- bare Co(0001), ordered monolayer of the sulfonic acid C4H10O3S (R-SO3H → RSO3* + ½ H2, R = butyl), 3.81 molecules per nm², 1 per cell: r2SCAN+rVV10 on rev-vdW-DF2 geometries (remark: not checked against measurements; uncertain by about 0.2 μB) Δμ_spin of the ferromagnetic slab (coated − uncoated) 0.4 μB per molecule